Simulation summary

Formula & Space group & Method & E$_{form}$ [eV/atom] \\
\hline
Al$_3$RhIr$_2$ & Cmmm & optB88-vdW & -0.9 \\
MgBa$_4$Se$_5$ & R$\bar{3}$m & DFT-r2SCAN & -2.1 \\